Zn2SnSiN4 in Pc, temperature: 300 by r2SCAN meta-GGA → lattice thermal conductivity in its best direction at 300 K by the Boltzmann equation in r2SCAN 38.83 W/(m K), mean lattice thermal conductivity with one isotope of each element at 300 K by the Boltzmann equation in r2SCAN 38.42 W/(m K), share of the heat-carrying phonons' scattering that is by four-phonon collisions at 300 K by the Boltzmann equation in r2SCAN 3.8 %, free path beyond which half of the heat is carried at 300 K by the Boltzmann equation in r2SCAN 444.1 nm, lattice thermal conductivity along a at 300 K by the Boltzmann equation in r2SCAN 34.31 W/(m K), lattice thermal conductivity along b at 300 K by the Boltzmann equation in r2SCAN 35.75 W/(m K)
ZnBeO₂ in I4̄2d, No. 122 by r2SCAN meta-GGA → lattice thermal conductivity in its best direction at 300 K by the Boltzmann equation in r2SCAN 28.08 W/(m K)
chalcopyrite CuInTe₂, temperature: 300 by r2SCAN+rVV10 → lattice thermal conductivity in its best direction at 300 K by the Boltzmann equation in r2SCAN 8.19 W/(m K), mean lattice thermal conductivity with one isotope of each element at 300 K by the Boltzmann equation in r2SCAN 8.23 W/(m K), share of the heat-carrying phonons' scattering that is by four-phonon collisions at 300 K by the Boltzmann equation in r2SCAN 18.7 %, free path beyond which half of the heat is carried at 300 K by the Boltzmann equation in r2SCAN 139.1 nm, lattice thermal conductivity along a at 300 K by the Boltzmann equation in r2SCAN 8.19 W/(m K), lattice thermal conductivity along b at 300 K by the Boltzmann equation in r2SCAN 8.19 W/(m K) [measured: thermal conductivity = 4.9 W/(m K) (chalcopyrite, 300 K)]
ZnGa10O16 in R3m by r2SCAN meta-GGA → lattice thermal conductivity in its best direction at 300 K by the Boltzmann equation in r2SCAN 13.55 W/(m K)
Lu2S3 in R-3c by r2SCAN meta-GGA → lattice thermal conductivity in its best direction at 300 K by the Boltzmann equation in r2SCAN 7.71 W/(m K)
TlDyTe₂ in R3̄m, No. 166 by r2SCAN meta-GGA → lattice thermal conductivity in its best direction at 300 K by the Boltzmann equation in r2SCAN 1.05 W/(m K)
chalcopyrite MgSnAs2 in I-42d by r2SCAN meta-GGA → lattice thermal conductivity in its best direction at 300 K by the Boltzmann equation in r2SCAN 14.44 W/(m K)
RbSn₃As₃ in Pnma, No. 62 by r2SCAN+rVV10 → lattice thermal conductivity in its best direction at 300 K by the Boltzmann equation in r2SCAN 3.50 W/(m K)
α-GeSe in Pnma by r2SCAN+rVV10 → lattice thermal conductivity in its best direction at 300 K by the Boltzmann equation in r2SCAN 9.00 W/(m K)
CuAlSeS in I2₁2₁2₁, No. 24 by r2SCAN meta-GGA → lattice thermal conductivity in its best direction at 300 K by the Boltzmann equation in r2SCAN 5.20 W/(m K)
NaInSe₂ in R3̄m, No. 166 by r2SCAN meta-GGA → lattice thermal conductivity in its best direction at 300 K by the Boltzmann equation in r2SCAN 2.31 W/(m K)
Ba2LuSbO6 in Fm-3m by r2SCAN meta-GGA → lattice thermal conductivity in its best direction at 300 K by the Boltzmann equation in r2SCAN 5.67 W/(m K)
LaCoN3 in P4bm, temperature: 300 by r2SCAN meta-GGA (remark: without scattering by electrons or spins; metallic, and in good metals electrons carry most of the heat; the lattice part leaves out scattering by electrons, so may be too high) → lattice thermal conductivity in its best direction at 300 K by the Boltzmann equation in r2SCAN 3.49 W/(m K), mean lattice thermal conductivity with one isotope of each element at 300 K by the Boltzmann equation in r2SCAN 2.75 W/(m K), lattice thermal conductivity along a at 300 K by the Boltzmann equation in r2SCAN 1.49 W/(m K), lattice thermal conductivity along b at 300 K by the Boltzmann equation in r2SCAN 3.27 W/(m K), lattice thermal conductivity along c at 300 K by the Boltzmann equation in r2SCAN 3.49 W/(m K)
SrTeO₄ in Pbcn, No. 60 by r2SCAN meta-GGA → lattice thermal conductivity in its best direction at 300 K by the Boltzmann equation in r2SCAN 3.91 W/(m K), share of the lattice thermal conductivity in r2SCAN at 300 K that is left in grains of 50 nm 63.7 %
BaSrY4O8 in Pmc21 by r2SCAN meta-GGA → lattice thermal conductivity in its best direction at 300 K by the Boltzmann equation in r2SCAN 6.50 W/(m K)
cubic Lu₂Ge₂O₇ by r2SCAN meta-GGA → lattice thermal conductivity in its best direction at 300 K by the Boltzmann equation in r2SCAN 4.42 W/(m K)
Rb3BS3 in P21/c by r2SCAN meta-GGA → lattice thermal conductivity in its best direction at 300 K by the Boltzmann equation in r2SCAN 0.55 W/(m K)